DFT results

Compound  System  Method  Remark  Result
Fe atom at the Mo/Ta coincidence interface with Mo(110) ∥ bcc Ta(110)  A = 0.63 nm² per solute, coincidence lattice of 9:8 surface meshes, azimuthal rotation 19.5°, Ta strained by 1.1% and 1.1%  RPBE  the same calculation in r2SCAN missed its lab check; an idealized interface, with no sites tried inside the Ta; an atom of the conductor has entered the other material  Rice-Wang change in the work of separation per solute atom (negative if embrittling) (solute on the Mo fracture surface) -0.14 eV
a single Ru adatom on Pt(111) with a quarter monolayer of Cl  -  DFT-PBEsol  not checked against measurements; a lower site may have been missed; the adatom is metastable, as it's lower once it enters or rearranges the surface; it may sink or react before it hops; it has partly or wholly broken a bond of the surface; functionals disagree on its spin; the clean slab's structure differs between functionals; the added element's arrangement is assumed  hopping diffusion barrier in the easiest direction 0.456 eV
LaCl3(10-10) facet  reaction La(SCH3)* + Cl* + CH3SH(g) → La(SCH3)2* + HCl(g) at a top La atom (originally bonded to 8 Cl), periodic surface cell, 1.96 nm² in area  rev-vdW-DF2//r2SCAN+rVV10  not checked against measurements  reaction energy of the ligand's uptake 0.41 eV
amorphous gallium-zinc oxide (1:5 Ga:Zn)  O atom (bonded to 1 Ga and 3 Zn; 2.96 Å from the defect) at an O vacancy with one H 2.1 Å away (charge -1; as H on metal; the missing O was bonded to 1 Ga and 2 Zn; the metals nearest to the vacant site are Ga at 1.4 Å, Zn at 1.7 Å, Zn at 1.7 Å, Zn at 2.9 Å and Ga at 3.2 Å)  LAK on r2SCAN geometries  such values missed their lab check; a learned potential made the glass; metals trap two of the electrons, and in HSE06 such forms are almost never as stable as charge +1  quadrupole coupling C_Q of ¹⁷O 2.56 MHz